First-principles data

With HSE06, we obtain for hexagonal La₅Pb₃Cl (lanthanum lead chloride) (space group P6₃/mcm, no. 193) a calculated energy gap of 0.00 eV.